1. MnZnO2 (I-42d, No. 122): r2SCAN+U and HSE06 (remark: signs depend on the cell's orientation) piezoelectric coefficient e14 0.71 C/m2, piezoelectric coefficient e36 0.79 C/m2